Simulation summary

## YRh<sub>3</sub>Sn<sub>2</sub> in P6/mmm
DFT (r2SCAN) results
imaginary part of the interband dielectric function at 0.5 eV: 34
imaginary part of the interband dielectric function at 0.75 eV: 35
imaginary part of the interband dielectric function at 1 eV: 38
imaginary part of the interband dielectric function at 1.25 eV: 25
imaginary part of the interband dielectric function at 1.5 eV: 22
imaginary part of the interband dielectric function at 2 eV: 11

## Cs<sub>2</sub>Cu<sub>2</sub>PaS<sub>4</sub> in C2/m
r²SCAN+rVV10 results
net magnetization: 0.0 μ_B/atom